First-principles data

DFT-r2SCAN predicts that the manganese titanium sulfide MnTiS₃ [R3̄] has a fastest magnon speed of 8.9 km/s.